Calculated properties

We ran r2SCAN-D4//ωB97X-D3(BJ) on gaseous Mo(iPrCp)H (name: hydrido(isopropylcyclopentadienyl)molybdenum) (remark: a ground state's spin is unsure) and found that its quintet–triplet electronic energy gap (E$_{Q}$ − E$_{T}$) is 0.07 eV.
We ran PBE0-D3(BJ)//ωB97X-D3(BJ) on gaseous NbFCl⁻ (triplet, anion of: chlorofluoroniobium) (remark: a ground state's spin is unsure) and found that its quintet–triplet electronic energy gap (E$_{Q}$ − E$_{T}$) is -0.05 eV.